Relaxed structures from a DFT study of B on Si's site next to P on Si's site in HfSiO4 (I41/amd)

They can include metastable forms and reference structures, such as a clean host or a free molecule. Learned potentials proposed many of the starting structures, and made any amorphous part.

A periodic cell (BHf30O120PSi28, charge +1, net moment 1 μB), relaxed in HSE06:
180
Lattice="9.8859 3.2953 8.9375 3.2953 -9.8859 -8.9375 -3.2953 9.8859 -8.9375" pbc="T T T"
O -0.001 1.217 -15.975
Si -0.004 0.014 -14.889
O 1.204 -3.289 -14.485
O 1.209 0 -13.818
Hf 3.284 -0.002 -13.406
Si 0.017 3.293 -13.407
O 3.296 -2.086 -12.992
O 3.302 2.085 -12.994
O 0.01 2.083 -12.322
O 0.007 4.506 -12.327
Si 3.291 -3.3 -11.917
Si 3.303 3.299 -11.923
O 2.078 -0.002 -11.502
O 4.509 0.009 -11.504
O -2.094 6.579 -11.493
O 4.535 3.268 -10.873
O 2.078 -3.3 -10.842
O 4.508 -3.301 -10.844
O 2.099 3.297 -10.837
Hf 6.592 3.334 -10.467
Si 3.29 -6.588 -10.445
Si 3.291 0.001 -10.426
Hf 0.012 3.292 -10.429
O 6.588 1.222 -10.087
O 6.587 -1.21 -10.019
O -0.022 1.212 -9.994
O -0.005 5.375 -10.01
O 3.282 -7.804 -9.371
O 3.288 -5.379 -9.364
O 3.293 -1.214 -9.353
O 3.285 1.214 -9.352
O 3.316 5.371 -9.374
Si 6.584 0.03 -8.965
Hf 3.294 -9.874 -8.942
Hf 3.288 -3.296 -8.94
Hf 3.301 3.29 -8.937
Si -0.004 6.589 -8.934
O 1.207 -3.294 -8.522
O 5.385 -3.301 -8.53
O 1.208 3.294 -8.527
O 5.384 3.306 -8.544
O 7.802 3.306 -8.544
O 5.393 -6.592 -7.852
O 5.374 0.03 -7.884
O 7.799 0.026 -7.884
O -1.219 6.587 -7.856
O 1.213 6.59 -7.863
O 1.194 -0.001 -7.848
Si 6.593 -3.291 -7.451
Si 6.593 3.303 -7.46
Hf 3.301 6.588 -7.458
Hf 3.314 -6.588 -7.448
Hf 3.275 0.001 -7.448
Si -0.002 3.296 -7.45
O 3.296 -4.507 -7.038
O 3.29 -2.083 -7.037
O 3.3 2.086 -7.036
O 9.878 2.096 -7.034
O 3.303 4.507 -7.039
O 6.595 -4.496 -6.363
O 6.582 -2.074 -6.38
O -0.003 2.09 -6.363
O 6.593 2.091 -6.381
O 0.007 4.508 -6.371
O 6.595 4.51 -6.377
O -0.005 8.675 -6.369
Si 3.283 -3.295 -5.963
Hf 6.575 0.016 -5.972
Si 3.311 3.297 -5.96
Hf 0.002 6.596 -5.957
Hf 6.603 6.586 -5.964
Hf 6.641 -6.586 -5.922
O 4.494 -0.001 -5.55
O 8.668 0.005 -5.556
O 4.529 -6.589 -5.541
O 2.062 0.004 -5.541
O 2.085 6.579 -5.543
O 4.513 6.581 -5.547
O 8.688 6.59 -5.546
O 8.712 -3.28 -4.978
O 2.078 -3.298 -4.88
O 4.497 -3.292 -4.884
O 2.096 3.298 -4.883
O 4.515 3.294 -4.874
O 8.672 3.297 -4.872
O 2.085 9.861 -4.864
Hf 6.54 -3.288 -4.487
Si 3.279 -0.001 -4.47
Si 9.877 -0.011 -4.467
Hf 0.055 3.298 -4.485
Hf 6.594 3.295 -4.459
Si 3.301 6.564 -4.474
O 6.583 -5.365 -4.05
O 6.589 -1.214 -4.066
O 0.011 1.223 -4.05
O 6.585 1.212 -4.06
O -0.007 5.373 -4.06
O 6.597 5.376 -4.058
O 6.591 7.803 -4.057
O 9.887 -5.41 -3.494
O 3.284 -1.214 -3.392
O 9.88 -1.246 -3.416
O 3.291 1.211 -3.387
O 9.878 1.197 -3.384
O 3.3 5.364 -3.384
O 3.298 7.776 -3.387
Hf 3.284 -3.296 -2.97
Hf 9.889 -3.342 -2.979
Si 6.586 -0.003 -2.985
Hf 3.317 3.285 -2.959
Hf 9.877 3.291 -2.963
Si 6.594 6.589 -2.988
Hf 3.29 9.808 -2.99
O 5.378 -3.29 -2.575
O 7.806 -3.302 -2.612
O 11.973 -3.301 -2.61
O 1.221 3.301 -2.57
O 5.368 9.886 -2.556
O 5.388 3.303 -2.541
O 7.8 3.302 -2.542
O 1.199 0.004 -1.897
O 5.376 -0.006 -1.906
O 7.8 -0.006 -1.909
O 5.384 6.589 -1.903
O 7.8 6.591 -1.901
Si 6.603 -3.298 -1.509
Hf 3.294 -0.002 -1.486
Hf 9.88 -0.004 -1.489
Hf 3.289 6.573 -1.48
Si 6.582 9.882 -1.477
Si 6.595 3.297 -1.45
O 9.891 -4.501 -1.104
O 3.286 -2.085 -1.074
O 9.89 -2.094 -1.092
O 3.319 2.082 -1.057
O 9.863 2.082 -1.058
O 3.323 4.504 -1.053
O 6.606 -2.09 -0.428
O 6.592 2.077 -0.385
O 6.592 4.511 -0.363
O 6.582 8.676 -0.382
O 6.59 11.103 -0.408
Si 9.894 -3.291 -0.003
Hf 6.589 -0.002 -0.006
Si 3.319 3.291 0.027
Si 9.863 3.294 0.024
Hf 6.594 6.583 -0.046
O 2.081 0.007 0.42
O 4.51 -0.007 0.416
O 8.668 -0.009 0.413
O 4.526 6.597 0.426
O 8.656 6.597 0.428
O 8.68 -3.303 1.067
O 11.107 -3.301 1.068
O 4.526 3.3 1.126
O 8.654 3.301 1.123
Si 3.298 0.005 1.493
Si 9.879 0.001 1.492
Hf 6.584 9.939 1.501
Hf 6.592 3.254 1.606
O 6.591 -1.219 1.905
O 6.59 1.204 1.93
O 6.591 5.441 1.978
O 6.589 7.78 1.985
O 9.886 -1.214 2.566
O 3.318 1.214 2.575
O 9.859 1.211 2.574
Si 6.588 -0.016 2.992
Hf 9.836 3.297 3.013
P 6.591 6.606 2.973
O 5.453 3.365 3.492
O 7.73 3.364 3.491
O 7.765 6.606 3.961
O 7.796 -0.023 4.076
B 6.591 3.473 4.384
Hf 9.888 -0.005 4.469
O 9.88 2.081 4.884
O 6.591 2.172 5.354
Si 9.882 3.298 5.953
O 8.65 3.271 7.002

A periodic cell (BHf30O120PSi28), relaxed in HSE06:
180
Lattice="9.8859 3.2953 8.9375 3.2953 -9.8859 -8.9375 -3.2953 9.8859 -8.9375" pbc="T T T"
O 0.001 1.223 -15.98
Si -0.001 0.003 -14.92
O 1.21 -3.295 -14.475
O 1.207 0.001 -13.826
Hf 3.279 -0.018 -13.418
Si -0.008 3.296 -13.398
O 3.294 -2.099 -12.992
O 3.299 2.079 -12.998
O 0.004 2.084 -12.321
O 0.005 4.507 -12.324
Si 3.289 -3.316 -11.915
Hf 0 0.005 -11.912
Si 3.322 3.289 -11.911
O 2.084 -0.005 -11.506
O 4.512 -0.003 -11.513
O -2.082 6.581 -11.495
O 4.557 3.292 -10.861
O 2.075 -3.298 -10.834
O 4.506 -3.303 -10.838
O 2.109 3.29 -10.831
Si 3.293 -6.584 -10.427
Si 3.3 -0.003 -10.433
Hf 0.012 3.287 -10.41
Hf 6.684 3.299 -10.427
O 6.604 1.213 -10.061
O 6.587 -1.214 -10.024
O -0.005 1.21 -9.992
O 0.008 5.368 -10.005
O 3.29 -7.787 -9.35
O 3.29 -5.371 -9.351
O 3.301 -1.214 -9.355
O 3.307 1.212 -9.361
O 3.302 5.374 -9.355
Si 6.594 0.01 -8.957
Hf 3.288 -3.295 -8.931
Si -0.003 0.006 -8.895
Hf 3.318 3.291 -8.939
Si -0.001 6.587 -8.936
O 7.817 3.303 -8.563
O 1.2 -3.265 -8.506
O 5.38 -3.301 -8.521
O 1.222 3.269 -8.506
O 5.404 3.303 -8.537
O 5.379 -6.588 -7.853
O 5.383 0.017 -7.88
O 7.804 0.006 -7.878
O -1.212 6.576 -7.858
O 1.214 6.589 -7.862
O 1.223 0.002 -7.843
Hf 3.282 -6.604 -7.456
Hf 3.294 0 -7.456
Si 6.613 3.308 -7.46
Hf 3.294 6.589 -7.451
Si 6.593 -3.299 -7.445
Si 0.01 3.269 -7.423
O 3.287 -4.509 -7.031
O 3.302 -2.082 -7.032
O 3.313 2.082 -7.038
O 9.885 2.078 -7.044
O 3.3 4.506 -7.035
O 6.598 -4.513 -6.366
O 6.592 -2.083 -6.373
O 6.614 2.093 -6.386
O 0.007 4.487 -6.36
O 6.611 4.52 -6.384
O -0.022 8.666 -6.381
O 0 2.06 -6.325
Si 3.291 -3.296 -5.956
Hf 6.595 0.008 -5.968
Si 3.301 3.293 -5.958
Hf -0.004 6.562 -5.952
Hf 6.591 6.619 -5.956
Hf 6.542 -6.598 -5.945
Hf 0.051 0.001 -5.796
O 4.522 0.001 -5.55
O 4.502 -6.591 -5.539
O 2.11 0.001 -5.543
O 8.671 0.004 -5.546
O 2.083 6.583 -5.544
O 4.507 6.591 -5.548
O 8.671 6.595 -5.542
O 2.083 -3.282 -4.874
O 4.509 -3.304 -4.883
O 8.676 -3.287 -4.88
O 2.092 3.279 -4.876
O 4.518 3.302 -4.887
O 8.679 3.301 -4.888
O 2.077 9.877 -4.887
Hf 6.585 -3.289 -4.468
Si 3.317 -0.002 -4.466
Si 9.881 0.015 -4.468
Hf 6.602 3.308 -4.481
Si 3.296 6.577 -4.472
Hf 0.009 3.216 -4.427
O 6.595 -5.385 -4.056
O 6.589 -1.208 -4.055
O 6.587 1.22 -4.06
O 6.594 5.395 -4.058
O 6.591 7.828 -4.051
O 0.002 1.141 -3.955
O -0.006 5.354 -4.048
O 9.88 -5.414 -3.485
O 3.31 -1.219 -3.399
O 9.876 -1.2 -3.39
O 3.31 1.214 -3.398
O 9.879 1.219 -3.382
O 3.299 5.373 -3.387
O 3.294 7.793 -3.395
Hf 3.294 -3.299 -2.975
Hf 9.888 -3.24 -2.993
Si 6.571 0.008 -2.978
Hf 3.299 3.289 -2.976
Si 6.596 6.612 -2.98
Hf 3.293 9.838 -2.998
O 5.382 -3.3 -2.568
O 7.809 -3.299 -2.57
O 11.961 -3.287 -2.56
O 1.218 3.305 -2.555
O 5.379 3.303 -2.571
O 7.805 3.304 -2.571
O 5.368 9.881 -2.562
O 1.133 0.001 -1.995
O 5.356 0.004 -1.905
O 7.788 0.007 -1.899
O 5.381 6.596 -1.901
O 7.808 6.595 -1.896
Si 6.594 -3.299 -1.492
Hf 3.209 -0.005 -1.527
Hf 9.874 0.025 -1.468
Si 6.591 3.301 -1.502
Hf 3.296 6.577 -1.481
Si 6.586 9.883 -1.49
O 9.897 -4.498 -1.119
O 3.283 -2.09 -1.08
O 9.876 -2.072 -1.079
O 3.295 2.08 -1.071
O 9.872 2.095 -1.054
O 3.313 4.502 -1.061
O 6.591 -2.085 -0.418
O 6.587 2.093 -0.417
O 6.59 4.506 -0.413
O 6.589 8.668 -0.416
O 6.587 11.085 -0.413
Hf 0.008 0.001 -0.135
Si 9.882 -3.296 -0.015
Hf 6.562 -0.004 -0.011
Si 3.302 3.286 0.013
Hf 6.598 6.6 0.001
O 2.068 -0.003 0.378
O 4.495 -0.004 0.412
O 8.66 0.031 0.431
O 4.512 6.586 0.417
O 8.681 6.564 0.434
O 8.67 -3.302 1.062
O 11.092 -3.291 1.064
O 4.508 3.287 1.111
O 8.665 3.299 1.12
Hf 6.606 3.296 1.443
Si 3.275 -0.009 1.473
Si 9.872 0.029 1.514
Hf 6.593 9.903 1.487
O 6.589 -1.205 1.897
O 6.577 1.234 1.916
O 6.586 5.358 1.921
O 6.596 7.796 1.901
O 9.877 -1.194 2.572
O 3.277 1.208 2.556
O 9.874 1.236 2.613
Si 6.587 0.005 2.974
Si 6.595 6.589 2.979
O 5.409 3.296 3.48
O 7.749 3.296 3.473
O 7.792 0.011 4.062
O 7.8 6.583 4.067
Hf 9.888 0.081 4.51
P 6.585 3.297 4.467
O 9.887 2.157 4.983
O 6.583 2.121 5.451
B 9.884 3.296 5.964
O 8.726 3.297 6.93

A periodic cell (BHf30O120PSi28, charge -2), relaxed in HSE06:
180
Lattice="9.8859 3.2953 8.9375 3.2953 -9.8859 -8.9375 -3.2953 9.8859 -8.9375" pbc="T T T"
O -0.004 1.204 -15.974
Si 0.003 -0.007 -14.897
O 1.22 -3.313 -14.485
O 1.214 -0.009 -13.823
Hf 3.292 0.005 -13.405
Si 0.015 3.283 -13.42
O 3.298 -2.077 -12.987
O 3.279 2.073 -12.971
O 0.007 2.064 -12.347
O 0.001 4.499 -12.348
Si 3.296 -3.285 -11.909
Si 3.284 3.289 -11.899
O 2.077 -0.018 -11.497
O 4.501 0.019 -11.502
O -2.086 6.58 -11.515
O 2.087 -3.282 -10.834
O 4.509 -3.287 -10.833
O 2.071 3.284 -10.818
O 4.478 3.294 -10.821
Hf 6.571 3.308 -10.565
Si 3.264 -6.591 -10.439
Si 3.291 0.002 -10.422
Hf 0.004 3.288 -10.43
O 6.584 1.23 -10.05
O 6.585 -1.197 -10.015
O -0.006 1.182 -10.022
O 0.008 5.393 -10.033
O 3.287 -7.802 -9.356
O 3.28 -5.377 -9.359
O 3.308 -1.215 -9.352
O 3.263 1.208 -9.339
O 3.222 5.375 -9.307
Si 6.582 0.025 -8.955
Hf 3.299 -3.296 -8.929
Hf 3.221 3.293 -8.9
Hf 9.859 3.298 -8.94
Si 0.001 6.592 -8.943
O 1.218 -3.286 -8.523
O 5.395 -3.299 -8.519
O 1.114 3.286 -8.483
O 5.328 3.284 -8.516
O 7.793 3.28 -8.536
O 5.391 -6.586 -7.864
O 1.206 -0.041 -7.863
O 5.371 0.026 -7.873
O 7.804 0.017 -7.883
O -1.213 6.56 -7.865
O 1.206 6.623 -7.857
Hf 3.315 -6.594 -7.453
Si 6.564 3.281 -7.483
Si 6.619 -3.294 -7.439
Hf 3.27 -0.002 -7.439
Si -0.2 3.295 -7.389
Hf 3.29 6.593 -7.438
O 3.296 -4.51 -7.041
O 3.301 -2.088 -7.039
O 3.269 2.079 -7.011
O 9.894 2.073 -7.035
O 3.277 4.51 -7.003
O 6.607 -4.513 -6.377
O 6.591 -2.063 -6.394
O 6.589 2.077 -6.382
O 6.59 4.492 -6.394
O -0.013 8.681 -6.372
O 0.129 2.05 -6.331
O 0.153 4.541 -6.34
Si 3.303 -3.299 -5.956
Hf 6.585 -0.009 -5.964
Hf 0.018 6.584 -5.954
Hf 6.595 6.575 -6.009
Hf 6.678 -6.57 -5.905
Si 3.299 3.293 -5.942
O 4.524 -6.603 -5.555
O 8.681 -0.011 -5.566
O 4.513 6.596 -5.551
O 8.681 6.582 -5.56
O 2.071 -0.02 -5.535
O 4.498 0.009 -5.542
O 2.093 6.623 -5.536
O 2.069 -3.299 -4.901
O 4.495 -3.293 -4.877
O 4.524 3.291 -4.881
O 8.675 3.285 -4.888
O 2.075 9.883 -4.891
O 2.127 3.298 -4.822
O 8.595 -3.297 -4.749
Si 3.284 0.002 -4.463
Si 9.885 -0.031 -4.474
Hf 6.598 3.287 -4.486
Si 3.307 6.619 -4.462
Hf 6.693 -3.294 -4.444
Hf 0.081 3.294 -4.426
O 6.573 -1.197 -4.055
O 6.595 1.218 -4.054
O 6.571 5.37 -4.1
O 6.57 7.806 -4.102
O 6.561 -5.39 -4.035
O 0.024 1.212 -4.027
O 0.019 5.384 -4.035
O 9.895 -5.477 -3.493
O 3.289 -1.206 -3.383
O 9.898 -1.223 -3.388
O 3.294 1.217 -3.382
O 9.879 1.199 -3.408
O 3.298 5.397 -3.389
O 3.297 7.834 -3.393
Hf 9.768 -3.394 -3.144
Hf 3.309 -3.3 -2.998
Si 0.004 -0.008 -2.969
Si 6.584 0.004 -2.978
Hf 3.324 3.306 -2.953
Hf 9.878 3.277 -2.968
Si 6.571 6.59 -3.043
Hf 3.292 9.986 -3.018
O 11.976 -3.308 -2.611
O 5.39 3.293 -2.563
O 7.8 3.299 -2.564
O 5.375 9.906 -2.579
O 5.345 -3.28 -2.531
O 7.774 -3.319 -2.46
O 1.23 3.303 -2.533
O 5.362 6.596 -1.955
O 7.781 6.588 -1.986
O 1.217 0 -1.893
O 5.373 0.01 -1.899
O 7.795 -0.007 -1.902
Hf 3.293 0.004 -1.477
Hf 9.884 -0.045 -1.502
Si 6.595 3.289 -1.47
Hf 3.282 6.623 -1.49
Si 6.587 9.893 -1.505
Si 6.537 -3.299 -1.446
O 9.875 -4.538 -1.12
O 3.275 -2.068 -1.063
O 9.882 -2.076 -1.062
O 3.332 2.097 -1.055
O 9.854 2.063 -1.066
O 3.331 4.522 -1.061
O 6.556 -2.077 -0.382
O 6.599 2.078 -0.403
O 6.57 4.519 -0.422
O 6.562 8.675 -0.435
O 6.606 11.095 -0.415
Hf 6.562 6.577 -0.124
Si 9.882 -3.323 -0.048
Hf 6.592 0.014 0.004
Si 3.324 3.312 0.027
Si 9.872 3.278 0.013
O 8.667 6.592 0.212
O 2.076 0.02 0.423
O 4.504 0.008 0.423
O 8.669 -0.001 0.413
O 4.524 6.605 0.4
O 8.671 -3.327 1.05
O 11.095 -3.327 1.048
O 4.534 3.316 1.12
O 8.666 3.318 1.113
Si 3.29 0.014 1.498
Si 9.885 0.002 1.481
Hf 6.591 9.887 1.484
Hf 6.599 3.299 1.648
O 6.594 -1.21 1.91
O 6.595 1.207 1.903
O 6.717 5.438 1.905
O 6.717 7.782 1.896
O 9.888 -1.222 2.539
P 7.588 6.608 2.502
O 3.307 1.224 2.578
O 9.868 1.206 2.568
Si 6.589 0.004 2.981
Hf 9.823 3.303 3.024
O 5.458 3.291 3.484
O 7.742 3.299 3.488
O 7.805 -0.003 4.045
O 7.813 6.611 4.042
Hf 9.885 0.002 4.453
B 6.594 3.294 4.47
O 9.899 2.076 4.894
O 6.586 2.141 5.44
O 8.687 3.277 7.043

A periodic cell (BHf30O120PSi28, charge +1, net moment 1 μB), relaxed in DD-r2SCAN (26.9% exact exchange):
180
Lattice="9.8282 3.2761 8.9057 3.2761 -9.8282 -8.9057 -3.2761 9.8282 -8.9057" pbc="T T T"
O -0.002 1.213 -15.914
Si -0.005 0.014 -14.836
O 1.198 -3.269 -14.429
O 1.204 0.002 -13.773
Hf 3.265 -0.001 -13.358
Si 0.018 3.275 -13.36
O 3.277 -2.071 -12.942
O 3.287 2.072 -12.944
O 0.009 2.069 -12.283
O 0.007 4.482 -12.287
Si 3.271 -3.28 -11.875
Si 3.285 3.281 -11.88
O 2.065 -0.001 -11.457
O 4.484 0.011 -11.458
O -2.081 6.542 -11.449
O 2.064 -3.28 -10.808
O 4.482 -3.281 -10.809
O 4.511 3.248 -10.839
O 2.085 3.278 -10.803
Si 3.27 -6.549 -10.408
Si 3.271 0.002 -10.389
Hf 0.011 3.274 -10.393
Hf 6.553 3.313 -10.424
O 6.548 -1.207 -9.978
O -0.021 1.208 -9.955
O 6.549 1.215 -10.039
O -0.005 5.343 -9.971
O 3.262 -7.759 -9.343
O 3.268 -5.346 -9.335
O 3.273 -1.207 -9.324
O 3.265 1.21 -9.322
O 3.297 5.339 -9.345
Hf 3.275 -9.816 -8.91
Hf 3.269 -3.276 -8.908
Si 6.545 0.027 -8.929
Hf 3.28 3.272 -8.906
Si -0.005 6.551 -8.902
O 1.201 -3.274 -8.488
O 5.351 -3.282 -8.496
O 1.202 3.277 -8.494
O 5.35 3.288 -8.508
O 7.757 3.287 -8.508
O 5.339 0.027 -7.857
O 7.755 0.023 -7.857
O 5.358 -6.553 -7.829
O 1.189 0 -7.825
O -1.214 6.549 -7.832
O 1.207 6.552 -7.839
Hf 3.294 -6.548 -7.422
Si 6.554 -3.271 -7.424
Hf 3.255 0.002 -7.421
Si -0.003 3.278 -7.424
Si 6.554 3.284 -7.432
Hf 3.281 6.551 -7.431
O 3.276 -4.482 -7.009
O 3.271 -2.068 -7.007
O 3.28 2.073 -7.007
O 9.82 2.083 -7.005
O 3.282 4.483 -7.01
O 6.543 -2.06 -6.361
O 6.553 2.077 -6.361
O 0.006 4.485 -6.352
O 6.556 4.485 -6.357
O -0.006 8.624 -6.351
O 6.555 -4.471 -6.345
O -0.004 2.077 -6.345
Hf 6.603 -6.546 -5.903
Si 3.264 -3.275 -5.941
Hf 6.535 0.016 -5.949
Si 3.291 3.278 -5.939
Hf 6.564 6.549 -5.943
Hf 0.001 6.558 -5.936
O 4.505 -6.55 -5.517
O 2.046 0.004 -5.517
O 4.467 0 -5.525
O 8.615 0.005 -5.531
O 2.071 6.54 -5.52
O 4.488 6.542 -5.523
O 8.636 6.552 -5.522
O 8.658 -3.26 -4.965
O 2.063 -3.278 -4.867
O 4.472 -3.272 -4.87
O 2.081 3.279 -4.87
O 4.49 3.275 -4.861
O 8.62 3.279 -4.859
O 2.07 9.805 -4.85
Hf 6.504 -3.268 -4.47
Si 3.258 -0.001 -4.454
Si 9.819 -0.01 -4.451
Hf 0.051 3.279 -4.469
Si 3.281 6.524 -4.459
Hf 6.555 3.277 -4.443
O 6.545 -5.331 -4.031
O 6.55 -1.208 -4.047
O 0.008 1.219 -4.032
O 6.545 1.207 -4.041
O -0.008 5.341 -4.042
O 6.558 5.344 -4.04
O 6.551 7.76 -4.038
O 9.829 -5.374 -3.488
O 3.263 -1.209 -3.384
O 9.822 -1.241 -3.409
O 3.269 1.205 -3.379
O 9.821 1.193 -3.376
O 3.281 5.33 -3.377
O 3.279 7.73 -3.379
Hf 3.264 -3.276 -2.96
Hf 9.83 -3.32 -2.968
Si 6.547 -0.002 -2.973
Hf 3.295 3.266 -2.95
Hf 9.819 3.273 -2.954
Si 6.555 6.551 -2.978
Hf 3.27 9.748 -2.976
O 5.345 -3.269 -2.562
O 7.761 -3.281 -2.599
O 11.9 -3.28 -2.597
O 1.214 3.283 -2.557
O 5.354 3.284 -2.528
O 7.756 3.284 -2.529
O 5.333 9.83 -2.542
O 1.192 0.004 -1.895
O 5.341 -0.005 -1.903
O 7.756 -0.005 -1.906
O 5.35 6.551 -1.9
O 7.756 6.553 -1.898
Si 6.563 -3.278 -1.504
Hf 3.273 -0.002 -1.482
Hf 9.821 -0.003 -1.483
Hf 3.269 6.534 -1.475
Si 6.543 9.826 -1.471
Si 6.555 3.278 -1.446
O 9.833 -4.475 -1.097
O 3.266 -2.071 -1.066
O 9.832 -2.079 -1.084
O 3.298 2.068 -1.05
O 9.806 2.069 -1.052
O 3.302 4.479 -1.046
O 6.567 -2.075 -0.429
O 6.553 2.065 -0.388
O 6.552 4.486 -0.366
O 6.543 8.625 -0.385
O 6.55 11.041 -0.41
Si 9.836 -3.272 -0.004
Hf 6.55 -0.001 -0.005
Si 3.298 3.272 0.026
Si 9.806 3.276 0.022
Hf 6.554 6.546 -0.046
O 2.066 0.008 0.422
O 4.484 -0.006 0.418
O 8.615 -0.008 0.415
O 4.501 6.559 0.429
O 8.603 6.56 0.431
O 8.627 -3.283 1.059
O 11.043 -3.281 1.06
O 4.5 3.281 1.115
O 8.602 3.283 1.112
Si 3.278 0.006 1.488
Si 9.82 0.002 1.487
Hf 6.545 9.88 1.496
Hf 6.552 3.241 1.594
O 6.551 -1.211 1.903
O 6.551 1.201 1.927
O 6.552 5.411 1.972
O 6.55 7.739 1.982
O 9.828 -1.207 2.553
O 3.299 1.21 2.562
O 9.8 1.207 2.561
Si 6.549 -0.013 2.982
Hf 9.776 3.28 3
P 6.552 6.57 2.961
O 5.417 3.356 3.476
O 7.687 3.354 3.476
O 7.721 6.569 3.942
O 7.752 -0.021 4.058
B 6.552 3.481 4.35
Hf 9.829 -0.003 4.453
O 9.817 2.068 4.87
O 6.551 2.14 5.351
Si 9.822 3.28 5.932
O 8.595 3.251 6.973

A periodic cell (BHf30O120PSi28), relaxed in DD-r2SCAN (26.9% exact exchange):
180
Lattice="9.8282 3.2761 8.9057 3.2761 -9.8282 -8.9057 -3.2761 9.8282 -8.9057" pbc="T T T"
O 0 1.216 -15.92
Si -0.001 0.002 -14.867
O 1.204 -3.277 -14.42
O 1.201 0 -13.78
Hf 3.26 -0.019 -13.369
Si -0.008 3.276 -13.351
O 3.274 -2.086 -12.941
O 3.28 2.064 -12.947
O 0.004 2.07 -12.281
O 0.005 4.481 -12.284
Si 3.269 -3.298 -11.872
Hf 0 0.004 -11.869
Si 3.302 3.269 -11.868
O 2.07 -0.006 -11.461
O 4.487 -0.003 -11.467
O -2.069 6.542 -11.45
O 2.06 -3.28 -10.8
O 4.481 -3.285 -10.804
O 2.095 3.27 -10.797
O 4.532 3.272 -10.827
Si 3.274 -6.548 -10.39
Si 3.28 -0.004 -10.395
Hf 0.011 3.267 -10.374
Hf 6.643 3.279 -10.389
O 6.548 -1.209 -9.984
O -0.006 1.203 -9.953
O 6.563 1.206 -10.02
O 0.008 5.334 -9.966
O 3.271 -7.744 -9.32
O 3.27 -5.339 -9.322
O 3.281 -1.209 -9.326
O 3.286 1.206 -9.331
O 3.282 5.34 -9.325
Hf 3.268 -3.277 -8.9
Si 6.555 0.009 -8.925
Hf 3.298 3.271 -8.906
Si -0.001 6.547 -8.904
O 5.347 -3.283 -8.487
O 1.193 -3.248 -8.472
O 1.216 3.249 -8.472
O 5.369 3.282 -8.502
O 7.772 3.283 -8.527
O 5.349 0.016 -7.856
O 7.759 0.005 -7.854
O 5.345 -6.55 -7.828
O 1.216 0.001 -7.818
O -1.207 6.536 -7.834
O 1.208 6.55 -7.838
Hf 3.263 -6.565 -7.429
Si 6.554 -3.281 -7.418
Hf 3.274 -0.001 -7.429
Si 0.009 3.249 -7.397
Si 6.573 3.288 -7.432
Hf 3.274 6.549 -7.424
O 3.267 -4.486 -7.002
O 3.282 -2.07 -7.003
O 3.293 2.068 -7.008
O 9.826 2.063 -7.015
O 3.279 4.481 -7.006
O 6.553 -2.07 -6.354
O 6.575 2.078 -6.367
O 6.572 4.495 -6.364
O -0.022 8.613 -6.362
O 6.56 -4.49 -6.348
O -0.002 2.046 -6.307
O 0.006 4.462 -6.343
Hf 6.506 -6.56 -5.924
Si 3.271 -3.278 -5.934
Hf 6.555 0.007 -5.947
Si 3.281 3.273 -5.936
Hf -0.004 6.523 -5.931
Hf 6.551 6.579 -5.935
Hf 0.047 0 -5.778
O 4.478 -6.553 -5.515
O 2.095 0 -5.52
O 4.496 0 -5.526
O 8.618 0.002 -5.522
O 2.068 6.544 -5.52
O 4.482 6.552 -5.524
O 8.619 6.556 -5.519
O 2.068 -3.264 -4.861
O 4.483 -3.286 -4.87
O 8.623 -3.27 -4.867
O 2.077 3.259 -4.863
O 4.492 3.282 -4.874
O 8.626 3.281 -4.875
O 2.063 9.82 -4.874
Hf 6.546 -3.271 -4.452
Si 3.296 -0.003 -4.45
Si 9.823 0.013 -4.452
Hf 6.562 3.288 -4.464
Si 3.276 6.538 -4.456
Hf 0.008 3.197 -4.412
O 6.557 -5.353 -4.038
O 6.549 -1.204 -4.036
O 6.548 1.213 -4.042
O -0.007 5.319 -4.03
O 6.555 5.361 -4.039
O 6.551 7.784 -4.032
O 0 1.137 -3.939
O 9.821 -5.381 -3.476
O 3.29 -1.214 -3.392
O 9.818 -1.196 -3.382
O 3.29 1.208 -3.39
O 9.821 1.212 -3.375
O 3.279 5.339 -3.379
O 3.273 7.749 -3.387
Hf 3.274 -3.28 -2.964
Hf 9.83 -3.226 -2.982
Si 6.532 0.007 -2.968
Hf 3.279 3.269 -2.965
Si 6.557 6.572 -2.97
Hf 3.273 9.782 -2.987
O 5.349 -3.282 -2.555
O 7.764 -3.281 -2.557
O 5.346 3.283 -2.558
O 7.76 3.284 -2.558
O 11.888 -3.269 -2.546
O 1.212 3.285 -2.542
O 5.334 9.823 -2.548
O 1.128 0 -1.99
O 5.322 0.003 -1.902
O 7.743 0.006 -1.896
O 5.348 6.557 -1.898
O 7.764 6.556 -1.894
Si 6.555 -3.281 -1.487
Hf 3.19 -0.005 -1.522
Hf 9.816 0.023 -1.464
Si 6.552 3.281 -1.496
Hf 3.275 6.539 -1.476
Si 6.547 9.825 -1.485
O 9.838 -4.475 -1.111
O 3.264 -2.077 -1.072
O 9.817 -2.059 -1.072
O 3.275 2.065 -1.063
O 3.294 4.477 -1.053
O 9.813 2.08 -1.046
O 6.552 -2.073 -0.42
O 6.549 2.078 -0.419
O 6.551 4.481 -0.415
O 6.55 8.615 -0.419
O 6.548 11.021 -0.414
Hf 0.007 0 -0.132
Si 9.823 -3.278 -0.014
Hf 6.524 -0.005 -0.011
Si 3.282 3.266 0.013
Si 9.825 3.281 0.042
Hf 6.559 6.561 0
O 2.054 -0.004 0.381
O 4.471 -0.005 0.415
O 8.606 0.029 0.433
O 4.487 6.547 0.42
O 8.627 6.524 0.436
O 8.617 -3.284 1.054
O 11.028 -3.273 1.056
O 4.483 3.267 1.103
O 8.614 3.279 1.114
Hf 6.566 3.276 1.439
Si 3.256 -0.01 1.468
Si 9.813 0.027 1.508
Hf 6.553 9.843 1.481
O 6.55 -1.201 1.895
O 6.538 1.228 1.914
O 6.547 5.324 1.919
O 6.557 7.751 1.899
O 3.258 1.201 2.543
O 9.818 -1.19 2.558
O 9.815 1.229 2.598
Si 6.548 0.003 2.964
Si 6.556 6.549 2.969
O 5.375 3.276 3.472
O 7.704 3.276 3.465
O 7.748 0.01 4.044
O 7.755 6.543 4.048
Hf 9.83 0.079 4.494
P 6.546 3.277 4.451
O 9.827 2.139 4.967
O 6.544 2.106 5.428
B 9.825 3.276 5.942
O 8.67 3.277 6.903
